gaseous Sn(O)Me⁺, singlet, rearranged, cation of: methyloxotin by ωB97X-D3(BJ) -> zero-point energy correction 1.127 eV, minimum harmonic frequency ω_min 101 cm^-1, highest ν_harm 3185 cm^-1